| Formula | System | Method | Remark | Quadrupole interaction constant C_Q of the ⁷¹Ga nucleus [MHz] |
|---|---|---|---|---|
| amorphous phase of InGaZnO4 (3 K/ps quench) | Ga atom (bonded to 4 O; 3.25 Å from the defect) at an O vacancy holding one H (charge +1; as H on metal; the missing O was bonded to 1 In and 2 Ga; nearest metals Ga at 1.5 Å, Ga at 2.0 Å, In at 2.5 Å, In at 3.2 Å and Ga at 3.6 Å) | LAK on r2SCAN geometries | such values missed their lab check; a learned potential made the glass; includes a lasting rearrangement of the glass; the sign means little, as η is near 1 | 21.8 |